DFT results

CH2CN* fragmentation step giving CH2* + CN* on a HfN(100) slab with an Hf/N mixed termination by harmonic transition-state theory on rev-vdW-DF2 (remark: this method missed its lab check on barriers) → log10 of the rate constant of the forward reaction in s⁻¹ at 200 °C -3.4, log10 of the rate constant of the forward reaction in s⁻¹ at 300 °C -0.6, log10 of the rate constant of the forward reaction in s⁻¹ at 400 °C 1.4, log10 of the backward rate constant in site⁻¹ s⁻¹ at 300 °C and unit coverages 5.4
reaction Rh(hfac)(CO)2* → Rh(CO)2* + hfac* on Rh(111) precovered with 15.9 Zn per nm², 1.57 nm² cell, hfac: hexafluoroacetylacetonate by harmonic transition-state theory on rev-vdW-DF2 (remark: this method missed its lab check on clean surfaces' barriers; may be too fast, as any rise to the separated fragments isn't counted) → log10 of the rate constant of the forward reaction in s⁻¹ at 200 °C 9.6, log10 of the rate constant of the forward reaction in s⁻¹ at 300 °C 10.4, log10 of the rate constant of the forward reaction in s⁻¹ at 400 °C 10.9, log10 of the reactive sticking probability at 300 °C -0.4
reaction AlH3(N(CH3)3)* → AlH3* + N(CH3)3* on Al-terminated RuAl(100) precovered with 7.4 CO per nm², lateral cell area: 1.07 nm² by harmonic transition-state theory on optB88-vdW//rev-vdW-DF2 (remark: the same calculation in rev-vdW-DF2 missed its lab check on clean surfaces' barriers; only an estimate, as no saddle converged; may be too fast, as any rise to the separated fragments isn't counted) → log10 of the rate constant of the forward reaction in s⁻¹ at 200 °C 0.5, log10 of the rate constant of the forward reaction in s⁻¹ at 300 °C 2.9, log10 of the rate constant of the forward reaction in s⁻¹ at 400 °C 4.5, log10 of the reactive uptake coefficient at 300 °C, excluding site blocking by the layer 0.0
reaction CH3C(CH2)CH2* → tmm* + H* on Al-terminated NiAl(100), tmm: trimethylenemethane by harmonic transition-state theory on rev-vdW-DF2 (remark: this method missed its lab check on barriers) → log10 of the rate constant of the forward reaction in s⁻¹ at 200 °C 5.7, log10 of the rate constant of the forward reaction in s⁻¹ at 300 °C 7.0, log10 of the rate constant of the forward reaction in s⁻¹ at 400 °C 7.9, log10 of the backward rate constant in site⁻¹ s⁻¹ at 300 °C and unit coverages 0.7
the reaction Co(CH2CHCH2)(CO)3* → Co(CO)3* + CH2CHCH2* on Si-terminated CoSi2(111) precovered with 5.4 CH3 per nm², 1.49 nm² cell by harmonic transition-state theory on RPBE//rev-vdW-DF2 (remark: the surface itself rearranges; the barrier may be far too high, as the path may not begin at the reactant's lowest pose; a lower path may have been missed; may be too fast, as any rise to the separated fragments isn't counted; the reactant is unbound in this method, so this means little) → log10 of the rate constant of the forward reaction in s⁻¹ at 200 °C 1.8, log10 of the rate constant of the forward reaction in s⁻¹ at 300 °C 4.3, log10 of the rate constant of the forward reaction in s⁻¹ at 400 °C 6.1
surface reaction Si3H8* + F* → SiH3SiH2SiH2* + HF* on an Si/Ti-terminated C54-TiSi2(131) slab in the a < b < c axis setting by harmonic transition-state theory on r2SCAN+rVV10//rev-vdW-DF2 (remark: the same calculation in rev-vdW-DF2 missed its lab check on barriers; only an estimate, as no saddle converged; further bonds break past the saddle) → 200 °C forward rate constant per site at unit coverages, log10(k/s⁻¹) -9.0, 300 °C forward rate constant per site at unit coverages, log10(k/s⁻¹) -5.1, 400 °C forward rate constant per site at unit coverages, log10(k/s⁻¹) -2.2
F atom transfer from adsorbed SiF3CH3 to the Si-terminated Mo5Si3(110) surface, leaving SiF2CH3* by harmonic transition-state theory on r2SCAN+rVV10//rev-vdW-DF2 (remark: the same calculation in rev-vdW-DF2 missed its lab check on barriers) → log10 of the rate constant of the forward reaction in s⁻¹ at 200 °C 1.1, log10 of the rate constant of the forward reaction in s⁻¹ at 300 °C 2.9, log10 of the rate constant of the forward reaction in s⁻¹ at 400 °C 4.2, log10 of the backward rate constant in site⁻¹ s⁻¹ at 300 °C and unit coverages 2.2, log10 of the reactive sticking probability at 300 °C -9.8
the reaction MoOCl3* + Zn* → MoOCl2* + ZnCl* on Mo(110) precovered with 14.3 Zn per nm², 1.12 nm² cell by harmonic transition-state theory on optB88-vdW//rev-vdW-DF2 (remark: the same calculation in rev-vdW-DF2 missed its lab check on clean surfaces' barriers; a lower minimum lies just before the saddle; may be too fast, as any rise to the separated fragments isn't counted) → 200 °C forward rate constant per site at unit coverages, log10(k/s⁻¹) 12.9, 300 °C forward rate constant per site at unit coverages, log10(k/s⁻¹) 12.8, 400 °C forward rate constant per site at unit coverages, log10(k/s⁻¹) 12.8